DFT results

Q: What does LDA give for K$_3$AuO$_2$ (Ibam, no. 72)?
A: The lowest zone-centre optic mode frequency (negative when imaginary) is 61.72 1/cm.

Task: estimate the GGA-PBEsol result for InSnSb$_2$ (Cmmm, no. 65).
Answer: formation energy per atom 0.02 eV per atom